First-principles data

crystal & space group & theory & energy separation between the two highest valence bands [eV] \\
\hline
orthorhombic CsTl₂Sn₂Cl₇ (cesium thallium tin chloride) & Imm2, no. 44 & r2SCAN+rVV10 & 0.39 \\
monoclinic Sr₂BiAlO₆ (strontium bismuth aluminum oxide) & P2₁/c, no. 14 & r2SCAN meta-GGA & 0.00 \\
hexagonal Cs₄KNaSb₂ (cesium potassium sodium antimonide) & P6̄m2, no. 187 & r2SCAN+rVV10 & 0.04 \\
orthorhombic thallium dihydrogen phosphite & Pna2₁, no. 33 & r2SCAN meta-GGA & 0.22 \\
monoclinic C₂H₅N₃S₂ & P2₁, no. 4 & r2SCAN+rVV10 & 0.00 \\
Ca5Ga6O14 & Cmc21 & r2SCAN meta-GGA & 0.00 \\
MgCd2O3 & Cmc21 & r2SCAN meta-GGA & 0.00 \\
monoclinic Cs₂NaBiBr₆ (cesium sodium bismuth bromide) & P2₁/c, no. 14 & r2SCAN+rVV10 & 0.00 \\